Simulation summary

vdW-DF-cx predicts that a neutral Ni interstitial in CoNiSi4 [R-3m] (24-atom cell) has a density of states within about 0.4 eV of the Fermi level of 0.206 states/eV per atom. revPBE predicts that NiTi martensite (at a (010) biaxial strain of -1.5%) has a density of states within about 0.4 eV of the Fermi level of 0.922 states/eV per atom. PBE+D3(BJ) predicts that C substituting for N (site 3 of 3) in Al4N3P [P3m1] (8.33% C) has a density of states within about 0.4 eV of the Fermi level of 0.051 states/eV per atom. r²SCAN predicts that Zr substituting for Ta (next to 7 Ge and 3 Si) in Ta3Ge5Si [C2] (1 in 9) has a density of states within about 0.4 eV of the Fermi level of 0.290 states/eV per atom. revTPSS predicts that Nb substituting for V in ZrTi2VC4 [Pmmm] (1 in 4) has a density of states within about 0.4 eV of the Fermi level of 0.305 states/eV per atom. GGA-PBEsol predicts that a neutral missing Bi atom in Sr4Bi3 [#220] (28-atom supercell) (remark: doubtful) has a density of states within about 0.4 eV of the Fermi level of 0.203 states/eV per atom. GFN1-xTB (tight binding) gives TiPtSe4 [P-3m1] a density of states within about 0.4 eV of the Fermi level of 0.710 states/eV per atom. revPBE predicts that O substituting for N in delta-tungsten mononitride (25% O-doped, under +0.8% (0001) epitaxial strain) has a density of states within about 0.4 eV of the Fermi level of 0.480 states/eV per atom. GGA-PBE predicts that TiVFe2 [#123] (at a (001) biaxial strain of +1%) has a density of states within about 0.4 eV of the Fermi level of 0.909 states/eV per atom, a spin polarisation near the Fermi level of 43.80 % and a largest spin moment on one atom of 0.587 μB. r²SCAN predicts that a sheet of tantalum carbosulfide (Ta2CS2) has a density of states within about 0.4 eV of the Fermi level of 0.251 states/eV per atom. PW91 gives a sheet of HfSnSeSTe2 a density of states within about 0.4 eV of the Fermi level of 0.260 states/eV per atom. DFT-LDA predicts that Ti3Co3GeSi2 [#157] has a density of states within about 0.4 eV of the Fermi level of 0.745 states/eV per atom. PBE+D3(BJ) gives SnNbVS6 [Cm] a density of states within about 0.4 eV of the Fermi level of 0.458 states/eV per atom, a spin polarisation near the Fermi level of 17.21 % and a largest spin moment on one atom of 0.748 μB. r²SCAN gives a (10-10)-oriented hcp palladium surface [#194] (thickness t = 14.1 Å) a density of states within about 0.4 eV of the Fermi level of 1.486 states/eV per atom. GGA-PBEsol predicts that AlB2-type ScB2 [P6/mmm] has a density of states within about 0.4 eV of the Fermi level of 0.292 states/eV per atom. MS2 gives a neutral Si-on-Pt antisite defect in TiPtPd2Si4 [#6] (32-atom supercell) a density of states within about 0.4 eV of the Fermi level of 0.400 states/eV per atom. GGA-PBE gives Hf2PdAl3 [R-3m] a density of states within about 0.4 eV of the Fermi level of 0.788 states/eV per atom. GFN1-xTB (tight binding) predicts that Sn substituting for C (site 2 of 3) in silicon carbide (SiC) [#5] (substituted fraction x = 1/15) has a density of states within about 0.4 eV of the Fermi level of 0.088 states/eV per atom. GGA-PBEsol gives TaTi3Si4 [#47] a density of states within about 0.4 eV of the Fermi level of 0.581 states/eV per atom. vdW-DF-cx gives Hf3TiN4 [#8] a density of states within about 0.4 eV of the Fermi level of 0.292 states/eV per atom. r²SCAN+rVV10 predicts that P substituting for Sb (site 3 of 6) in Ga7AsSb6 [#8] (substituted fraction x = 1/18) (remark: doubtful) has a density of states within about 0.4 eV of the Fermi level of 0.023 states/eV per atom. GGA-PBEsol gives PdPtGe2 [#31] a density of states within about 0.4 eV of the Fermi level of 0.275 states/eV per atom and an energy of mixing from PtGe and PdGe in the Pnma structure of -11.11 meV/atom. GGA-PBE predicts that Mo4Al2CN [#164] has a density of states within about 0.4 eV of the Fermi level of 0.758 states/eV per atom. GGA-PBE predicts that a neutral missing Ag atom (site 3 of 3) in dyscrasite (Ag3Sb) [#25] (32-atom supercell) has a density of states within about 0.4 eV of the Fermi level of 0.323 states/eV per atom.